a mean-field microkinetic model on r2SCAN+rVV10//rev-vdW-DF2 (worse than guessing on published processes) predicts that the Ir(CH2CHCHCH2)Cp/O$_{3}$ thermal ALD process for Ir on Ir(211) (doses: 10 Pa for 2 s then 100 Pa for 10 s, with 5 s purges) (remark: this model missed its lab check; every site acts as a step edge in the model; the precursor already loosens a ligand as it lands; the model has no sink for the precursor's carbon, so any that stays limits growth; crowding rests on a rough rule; saturation is unsure, as dense layers rebuild the surface; no growth of Ir, with solid IrO2 favoured; that may be false, as this functional puts deposition too far uphill; not yet steady) has a net Ir gain per ALD cycle at a substrate temperature of 200 °C of 0.011 atoms/nm².